Calculated properties

- full-Heusler Ru2MnSi, transition: Néel: PBE linear response, mean field T_N^MFA (linear response) 415 K